Computed values

| Compound | Case | Functional | Remark | Result |
|---|---|---|---|---|
| perovskite-structured BaSnO3 | (001) film at +2% biaxial strain, space group Fmmm, pseudocubic axes a ≤ b, single domain at 0 K and fixed strain | PBEsol | not checked against measurements; its symmetry isn't settled; the gap is narrow, which makes responses unsure | secant permittivity along the film normal between ±1 MV/cm 19.7; out-of-plane ΔP at 1 MV/cm 1.66 μC/cm2; ESD (1 MV/cm, field normal to film) 0.83 J/cm³ |
| a (100) superlattice of rutile TiO2 and SiO2 | 3 and 1 cation planes in turn, stress-free, space group P2/m, the ideal rutile cell's axes, single domain at 0 K and fixed strain | r²SCAN+rVV10 with PBEsol's Born charges and ε∞ | this method missed its lab check; undoped rutile TiO2 comes out much too soft | cross-plane relative permittivity ε_r between applied fields of ±1 MV/cm 47.0; field-induced out-of-plane polarization at 1 MV/cm 4.07 μC/cm2; capacitive energy density with an electric field of 1 MV/cm across the layers 2.03 J/cm³ |
| perovskite SrTiO3 with 6 Y for Sr and 6 Al for Ti in 8 formula units | one quasi-random cell, stress-free, space group Pm, pseudocubic axes a ≤ b ≤ c, single domain at 0 K and fixed strain | r²SCAN+rVV10 with PBEsol's Born charges and ε∞ | not checked against measurements; omits the quantum motion that keeps real SrTiO3 non-polar | dielectric constant along a between fields of ±1 MV/cm 26.0; ΔP_a at E = 1 MV/cm 2.21 μC/cm2; stored energy density ∫E dP from 0 to 1 MV/cm along a 1.11 J/cm³ |
| 8-formula-unit SrTiO3 perovskite supercell with 2 Y substituted for Sr and 2 Al for Ti | one quasi-random cell, stress-free, space group P1, pseudocubic axes a ≤ b ≤ c, single domain at 0 K and fixed strain | LDA | the same calculation in r2SCAN+rVV10 missed its lab check; the cell is polar, so this may be a frozen ferroelectric's response; omits the quantum motion that keeps real SrTiO3 non-polar | dielectric constant along a between fields of ±1 MV/cm 72.4; field-induced polarization along a at 1 MV/cm (stiffer sense) 5.86 μC/cm2; energy stored per unit volume at 1 MV/cm along a, in the less easily polarised sense 2.78 J/cm³; a-axis polarisation induced by a field of 1 MV/cm in the more polarisable sense 6.77 μC/cm2; energy stored per unit volume at 1 MV/cm along a, in the more easily polarised sense 3.34 J/cm³ |
| defective BaTiO3 in the perovskite structure with 2 H_int and 1 barium vacancy per 8-formula-unit cell | lowest arrangement found, stress-free, space group P1, pseudocubic axes a ≤ b ≤ c, single domain at 0 K and fixed strain | LDA | the same calculation in r2SCAN+rVV10 missed its lab check; seems to include a switch that may be irreversible; the cell is polar, so this may be a frozen ferroelectric's response | dielectric constant along a between fields of ±1 MV/cm 129; field-induced polarization along a at 1 MV/cm (stiffer sense) 6.98 μC/cm2; energy stored per unit volume at 1 MV/cm along a, in the less easily polarised sense 3.28 J/cm³; a-axis polarisation induced by a field of 1 MV/cm in the more polarisable sense 15.74 μC/cm2; energy stored per unit volume at 1 MV/cm along a, in the more easily polarised sense 4.43 J/cm³ |
| rutile TiO2 with 1 Mg for Ti and 1 O vacancy in 8 formula units | lowest arrangement found, (001) film at 0% biaxial strain, space group Cm, the ideal rutile cell's axes a ≤ b, single domain at 0 K and fixed strain | PBEsol | the same calculation in r2SCAN+rVV10 missed its lab check; the cell is polar, so this may be a frozen ferroelectric's response; undoped rutile TiO2 comes out much too soft | secant permittivity along the film normal between ±1 MV/cm 119; change in out-of-plane polarization from 0 to 1 MV/cm, for the stiffer sign of the field 10.32 μC/cm2; energy density ∫E dP on charging to 1 MV/cm in the stiffer of the two out-of-plane directions 4.79 J/cm³ |
| (La, H) co-doped anatase TiO2 (2 La_Ti + 2 H_i in 8 f.u.) | lowest arrangement found, stress-free, space group P-1, the ideal anatase cell's axes a ≤ b, single domain at 0 K and fixed strain | PBEsol | the same calculation in r2SCAN+rVV10 missed its lab check; the anatase cell is partly reconstructed | dielectric constant along b between fields of ±1 MV/cm 26.8; P(1 MV/cm) − P(0) along b 2.28 μC/cm2; energy storage density at 1 MV/cm along b 1.14 J/cm³ |
| rutile TiO2 with 1 Be for Ti and 2 Sb for Ti in 8 formula units | lowest arrangement found, stress-free, space group P1, the ideal rutile cell's axes a ≤ b, single domain at 0 K and fixed strain | PBEsol | the same calculation in r2SCAN+rVV10 missed its lab check; the rutile cell is partly reconstructed; the cell is polar, so this may be a frozen ferroelectric's response; undoped rutile TiO2 comes out much too soft | dielectric constant along b between fields of ±1 MV/cm 41.1; polarization change ΔP along b under a field of 1 MV/cm applied in the stiffer sense 3.39 μC/cm2; energy-storage density W at E = 1 MV/cm (E ∥ b, stiffer polarity) 1.66 J/cm³; change in polarization on applying 1 MV/cm along the softer of the ±b directions 3.72 μC/cm2; energy-storage density W at E = 1 MV/cm (E ∥ b, softer polarity) 1.88 J/cm³ |
| perovskite-type SrTiO3/SrSnO3 superlattice with (111) interfaces | 2 and 2 cation planes in turn, stress-free, space group Pc, pseudocubic axes a ≤ b ≤ c, single domain at 0 K and fixed strain | r²SCAN+rVV10 with PBEsol's Born charges and ε∞ | this method missed its lab check; omits the quantum motion that keeps real SrTiO3 non-polar | cross-plane relative permittivity ε_r between applied fields of ±1 MV/cm 32.1; polarization induced by 1 MV/cm (normal to the layers, in the stiffer sense) 2.74 μC/cm²; energy density stored at 1 MV/cm (normal to the layers, in the stiffer sense) 1.37 J/cm³; polarization induced by 1 MV/cm (normal to the layers, in the softer sense) 2.77 μC/cm²; energy density stored at 1 MV/cm (normal to the layers, in the softer sense) 1.39 J/cm³ |
| perovskite SrTiO3 with 1 Sc and 1 Ta both substituting for Ti per 4 formula units | lowest arrangement found, stress-free, space group P1, pseudocubic axes a ≤ b ≤ c, single domain at 0 K and fixed strain | PBEsol | the same calculation in r2SCAN+rVV10 missed its lab check; functionals disagree on how polar it is; seems to include a switch that may be irreversible; the cell is polar, so this may be a frozen ferroelectric's response; omits the quantum motion that keeps real SrTiO3 non-polar | dielectric constant along b between fields of ±1 MV/cm 180; polarization change ΔP along b under a field of 1 MV/cm applied in the stiffer sense 5.37 μC/cm2; energy-storage density W at E = 1 MV/cm (E ∥ b, stiffer polarity) 2.47 J/cm³; change in polarization on applying 1 MV/cm along the softer of the ±b directions 26.36 μC/cm2; energy-storage density W at E = 1 MV/cm (E ∥ b, softer polarity) 3.58 J/cm³ |
| 8-formula-unit CaTiO3 perovskite supercell with 1 Al substituted for Ti and 1 F for O | lowest arrangement found, stress-free, space group P1, pseudocubic axes a ≤ b ≤ c, single domain at 0 K and fixed strain | r²SCAN+rVV10 with PBEsol's Born charges and ε∞ | this method missed its lab check; the cell is polar, so this may be a frozen ferroelectric's response; r2SCAN+rVV10 overestimates undoped CaTiO3's permittivity | effective k value along c over ±1 MV/cm 139; ΔP_c at 1 MV/cm (E ∥ c, stiffer sense) 9.16 μC/cm2; volumetric energy density stored at a c-axis bias of 1 MV/cm of the stiffer polarity 3.84 J/cm³; induced polarization P_ind at E = 1 MV/cm (along c, softer polarity) 15.24 μC/cm2; c-axis energy storage density (ESD) at 1 MV/cm for the softer polarity 5.99 J/cm³ |
| perovskite SrTiO3 with 1 Hf for Ti in 4 formula units | (001) film at -2% biaxial strain, space group P4, pseudocubic axes a ≤ b, single domain at 0 K and fixed strain | r²SCAN+rVV10 with PBEsol's Born charges and ε∞ | this method missed its lab check; for one orientation of the dopants; the cell is polar, so this may be a frozen ferroelectric's response; omits the quantum motion that keeps real SrTiO3 non-polar | secant permittivity along the film normal between ±1 MV/cm 40.2; change in out-of-plane polarization from 0 to 1 MV/cm, for the stiffer sign of the field 3.30 μC/cm2; energy density ∫E dP on charging to 1 MV/cm in the stiffer of the two out-of-plane directions 1.60 J/cm³ |
| rutile-phase TiO2 containing 2 In and 2 Sb in place of Ti atoms per 8 formula units | lowest arrangement found, stress-free, space group C2/m, the ideal rutile cell's axes a ≤ b, single domain at 0 K and fixed strain | r²SCAN+rVV10 with PBEsol's Born charges and ε∞ | this method missed its lab check; functionals disagree on whether it's polar; undoped rutile TiO2 comes out much too soft | effective k value along c over ±1 MV/cm 223; induced dipole moment per unit volume along c in a 1 MV/cm field 19.68 μC/cm2; energy storage density at 1 MV/cm along c 4.49 J/cm³ |
| Be/F co-substituted rutile TiO2 (1 Ti-site Be and 2 O-site F per 16 f.u.) | lowest arrangement found, stress-free, space group P1, the ideal rutile cell's axes a ≤ b, single domain at 0 K and fixed strain | PBEsol | the same calculation in r2SCAN+rVV10 missed its lab check; the rutile cell is partly reconstructed; the rutile cell can't hold a distortion that may lower it; undoped rutile TiO2 comes out much too soft | effective k value along c over ±1 MV/cm 180; ΔP_c at 1 MV/cm (E ∥ c, stiffer sense) 15.60 μC/cm2; volumetric energy density stored at a c-axis bias of 1 MV/cm of the stiffer polarity 7.51 J/cm³; induced polarization P_ind at E = 1 MV/cm (along c, softer polarity) 16.01 μC/cm2; c-axis energy storage density (ESD) at 1 MV/cm for the softer polarity 7.54 J/cm³ |
| perovskite-structured BaZrO3 | (001) film at +1% biaxial strain, space group Fmmm, pseudocubic axes a ≤ b, single domain at 0 K and fixed strain | r²SCAN+rVV10 with PBEsol's Born charges and ε∞ | not checked against measurements; its symmetry isn't settled | secant permittivity along the film normal between ±1 MV/cm 42.7; out-of-plane ΔP at 1 MV/cm 3.69 μC/cm2; ESD (1 MV/cm, field normal to film) 1.84 J/cm³ |
| V/N co-substituted rutile TiO2 (1 Ti-site V and 1 O-site N per 8 f.u.) | lowest arrangement found, stress-free, space group Cm, the ideal rutile cell's axes a ≤ b, single domain at 0 K and fixed strain | LDA | the same calculation in r2SCAN+rVV10 missed its lab check; the cell is polar, so this may be a frozen ferroelectric's response; undoped rutile TiO2 comes out much too soft | effective k value along c over ±1 MV/cm 182; ΔP_c at 1 MV/cm (E ∥ c, stiffer sense) 14.16 μC/cm2; volumetric energy density stored at a c-axis bias of 1 MV/cm of the stiffer polarity 6.63 J/cm³; induced polarization P_ind at E = 1 MV/cm (along c, softer polarity) 17.91 μC/cm2; c-axis energy storage density (ESD) at 1 MV/cm for the softer polarity 9.03 J/cm³ |
| rutile-phase TiO2 doped substitutionally with 1 Al in place of Ti and interstitially with 1 H per 8 formula units | lowest arrangement found, (001) film at 0% biaxial strain, space group P1, the ideal rutile cell's axes a ≤ b, single domain at 0 K and fixed strain | PBEsol | the same calculation in r2SCAN+rVV10 missed its lab check; undoped rutile TiO2 comes out much too soft | secant permittivity along the film normal between ±1 MV/cm 153; change in out-of-plane polarization from 0 to 1 MV/cm, for the stiffer sign of the field 13.39 μC/cm2; energy density ∫E dP on charging to 1 MV/cm in the stiffer of the two out-of-plane directions 6.21 J/cm³ |
| rocksalt MgO with 2 Mg replaced by Be in a supercell of 16 formula units | one quasi-random cell, (111) film clamped to the lattice of TiN, space group P1, pseudocubic axes a ≤ b ≤ c, single domain at 0 K and fixed strain | PBEsol | not checked against measurements; r2SCAN+rVV10 misses the rise in permittivity seen in real (Be,Mg)O films | secant permittivity along the film normal between ±1 MV/cm 10.2; out-of-plane ΔP at 1 MV/cm 0.81 μC/cm2; ESD (1 MV/cm, field normal to film) 0.41 J/cm³ |
| perovskite SrHfO3 with 1 Sc and 1 Ta both substituting for Hf per 8 formula units | lowest arrangement found, stress-free, space group P-1, pseudocubic axes a ≤ b ≤ c, single domain at 0 K and fixed strain | LDA | not checked against measurements | dielectric constant along b between fields of ±1 MV/cm 30.3; P(1 MV/cm) − P(0) along b 2.60 μC/cm2; energy storage density at 1 MV/cm along b 1.30 J/cm³ |
| perovskite SrTiO3 with 1 Ga for Ti and 1 Ta for Ti in 4 formula units | lowest arrangement found, stress-free, space group P4, pseudocubic axes a ≤ b ≤ c, single domain at 0 K and fixed strain | r²SCAN+rVV10 with PBEsol's Born charges and ε∞ | this method missed its lab check; functionals disagree on whether it's polar; the cell is polar, so this may be a frozen ferroelectric's response; omits the quantum motion that keeps real SrTiO3 non-polar | dielectric constant along b between fields of ±1 MV/cm 71.9; P(1 MV/cm) − P(0) along b 6.28 μC/cm2; energy storage density at 1 MV/cm along b 3.04 J/cm³ |
| anatase (TiO2)_8 containing 3 substitutional Zr at Ti positions | one quasi-random cell, stress-free, space group P2, the ideal anatase cell's axes a ≤ b, single domain at 0 K and fixed strain | r²SCAN+rVV10 with PBEsol's Born charges and ε∞ | this method missed its lab check; seems to include a switch that may be irreversible; the cell is polar, so this may be a frozen ferroelectric's response | dielectric constant along b between fields of ±1 MV/cm 77.7; polarization change ΔP along b under a field of 1 MV/cm applied in the stiffer sense 4.74 μC/cm2; energy-storage density W at E = 1 MV/cm (E ∥ b, stiffer polarity) 1.96 J/cm³; change in polarization on applying 1 MV/cm along the softer of the ±b directions 8.84 μC/cm2; energy-storage density W at E = 1 MV/cm (E ∥ b, softer polarity) 2.73 J/cm³ |
| perovskite-structured BaTiO3 | (001) film at +2% biaxial strain, space group Amm2, pseudocubic axes a ≤ b, single domain at 0 K and fixed strain | PBEsol | the same calculation in r2SCAN+rVV10 missed its lab check; the cell is polar, so this may be a frozen ferroelectric's response | secant permittivity along the film normal between ±1 MV/cm 113; out-of-plane ΔP at 1 MV/cm 9.87 μC/cm2; ESD (1 MV/cm, field normal to film) 4.45 J/cm³ |
| perovskite CaTiO3 with 2 La for Ca and 1 Ca vacancy in 8 formula units | lowest arrangement found, stress-free, space group Pmm2, pseudocubic axes a ≤ b ≤ c, single domain at 0 K and fixed strain | PBEsol | the same calculation in r2SCAN+rVV10 missed its lab check; the perovskite cell's tilts and polarity may come from its cation order; the cell is polar, so this may be a frozen ferroelectric's response; r2SCAN+rVV10 overestimates undoped CaTiO3's permittivity | dielectric constant along a between fields of ±1 MV/cm 139; ΔP_a at E = 1 MV/cm 12.20 μC/cm2; stored energy density ∫E dP from 0 to 1 MV/cm along a 5.32 J/cm³ |
| coherent rutile TiO2/SnO2 multilayer with periodic (100) stacking | 3 and 3 cation planes in turn, stress-free, space group P2, the ideal rutile cell's axes, single domain at 0 K and fixed strain | LDA | the same calculation in r2SCAN+rVV10 missed its lab check; the cell is polar, so this may be a frozen ferroelectric's response; undoped rutile TiO2 comes out much too soft | cross-plane relative permittivity ε_r between applied fields of ±1 MV/cm 21.3; field-induced out-of-plane polarization at 1 MV/cm 1.80 μC/cm2; capacitive energy density with an electric field of 1 MV/cm across the layers 0.90 J/cm³ |
| perovskite SrTiO3 with 6 Ti replaced by Sn in a supercell of 8 formula units | one quasi-random cell, stress-free, space group P21, pseudocubic axes a ≤ b ≤ c, single domain at 0 K and fixed strain | PBEsol | not checked against measurements; omits the quantum motion that keeps real SrTiO3 non-polar | dielectric constant along a between fields of ±1 MV/cm 25.2; ΔP_a at E = 1 MV/cm 2.15 μC/cm2; stored energy density ∫E dP from 0 to 1 MV/cm along a 1.07 J/cm³ |
| rutile-phase TiO2 containing 1 Y and 1 P in place of Ti atoms per 8 formula units | lowest arrangement found, stress-free, space group P1, the ideal rutile cell's axes a ≤ b, single domain at 0 K and fixed strain | LDA | the same calculation in r2SCAN+rVV10 missed its lab check; the cell is polar, so this may be a frozen ferroelectric's response; undoped rutile TiO2 comes out much too soft | dielectric constant along b between fields of ±1 MV/cm 49.3; polarization change ΔP along b under a field of 1 MV/cm applied in the stiffer sense 4.13 μC/cm2; energy-storage density W at E = 1 MV/cm (E ∥ b, stiffer polarity) 2.05 J/cm³; change in polarization on applying 1 MV/cm along the softer of the ±b directions 4.41 μC/cm2; energy-storage density W at E = 1 MV/cm (E ∥ b, softer polarity) 2.23 J/cm³ |
| coherent rutile TiO2/ZrO2 multilayer with periodic (001) stacking | 3 and 1 cation planes in turn, stress-free, space group Imma, the ideal rutile cell's axes a ≤ b, single domain at 0 K and fixed strain | LDA | the same calculation in r2SCAN+rVV10 missed its lab check; undoped rutile TiO2 comes out much too soft | cross-plane relative permittivity ε_r between applied fields of ±1 MV/cm 172; field-induced out-of-plane polarization at 1 MV/cm 15.13 μC/cm2; capacitive energy density with an electric field of 1 MV/cm across the layers 7.10 J/cm³ |
| TiO2 with a rutile-type crystal structure | (111) film clamped to the lattice of IrO2, space group Cm, the ideal rutile cell's axes a ≤ b, single domain at 0 K and fixed strain | LDA | the same calculation in r2SCAN+rVV10 missed its lab check; functionals disagree on whether it's polar; its symmetry isn't settled; undoped rutile TiO2 comes out much too soft | secant permittivity along the film normal between ±1 MV/cm 214; change in out-of-plane polarization from 0 to 1 MV/cm, for the stiffer sign of the field 18.42 μC/cm2; energy density ∫E dP on charging to 1 MV/cm in the stiffer of the two out-of-plane directions 8.39 J/cm³ |
| perovskite SrTiO3 with 1 Sr replaced by Ba in a supercell of 4 formula units | (111) film clamped to the lattice of SrRuO3, space group Pm, pseudocubic axes a ≤ b ≤ c, single domain at 0 K and fixed strain | LDA | the same calculation in r2SCAN+rVV10 missed its lab check; functionals disagree on how polar it is; for one orientation of the dopants; seems to include a switch that may be irreversible; the cell is polar, so this may be a frozen ferroelectric's response; its symmetry isn't settled; omits the quantum motion that keeps real SrTiO3 non-polar | secant permittivity along the film normal between ±1 MV/cm 293; change in out-of-plane polarization from 0 to 1 MV/cm, for the stiffer sign of the field 15.90 μC/cm2; energy density ∫E dP on charging to 1 MV/cm in the stiffer of the two out-of-plane directions 5.68 J/cm³ |
| perovskite-type SrTiO3/CaTiO3 superlattice with (001) interfaces | 1 and 1 cation planes in turn, stress-free, space group Pmc21, pseudocubic axes a ≤ b, single domain at 0 K and fixed strain | LDA | the same calculation in r2SCAN+rVV10 missed its lab check; the cell is polar, so this may be a frozen ferroelectric's response; omits the quantum motion that keeps real SrTiO3 non-polar | cross-plane relative permittivity ε_r between applied fields of ±1 MV/cm 158; field-induced out-of-plane polarization at 1 MV/cm 13.93 μC/cm2; capacitive energy density with an electric field of 1 MV/cm across the layers 5.97 J/cm³ |
| RP-phase Ba3Zr2O7 | (001) film at 0% biaxial strain, space group Cmcm, the ideal Ruddlesden-Popper cell's axes a ≤ b, single domain at 0 K and fixed strain | LDA | not checked against measurements; functionals give different space groups | secant permittivity along the film normal between ±1 MV/cm 24.3; out-of-plane ΔP at 1 MV/cm 2.06 μC/cm2; ESD (1 MV/cm, field normal to film) 1.03 J/cm³ |
| perovskite SrTiO3 with 4 Sr replaced by Ba in a supercell of 8 formula units | one quasi-random cell, (001) film at +2% biaxial strain, space group Ama2, pseudocubic axes a ≤ b, single domain at 0 K and fixed strain | PBEsol | the same calculation in r2SCAN+rVV10 missed its lab check; for one orientation of the dopants; the cell is polar, so this may be a frozen ferroelectric's response; omits the quantum motion that keeps real SrTiO3 non-polar | secant permittivity along the film normal between ±1 MV/cm 102; out-of-plane ΔP at 1 MV/cm 8.93 μC/cm2; ESD (1 MV/cm, field normal to film) 4.27 J/cm³ |